First-principles data

| crystal | case | method | remark | ionization potential [eV] |
|---|---|---|---|---|
| GeSnSe4 | sheet, +0.8% biaxial strain in its plane | HSE06 hybrid DFT | - | 6.3 |
| Y2Te2S | 2D form, on the lattice of Bi2Te2S | r2SCAN meta-GGA | - | 6.2 |
| Sn3V2O8 | 2D form | DFT (PBEsol) | - | 5.7 |
| Al8Te2Se5S | 2D form | HSE06@PBE | - | 6.0 |
| bismuth telluride | 2D form | PBE+D3(BJ) | - | 5.4 |
| In3GaSe3S | 2D form | DFT (PBEsol) | doubtful | 5.9 |
| CdMnCl4 | 2D form, +2% uniaxial strain in its plane, at right angles to a shortest lattice vector, other dimensions held | DFT (PBE) | - | 6.5 |
| MoTe2 | sheet | rSCAN | - | 5.1 |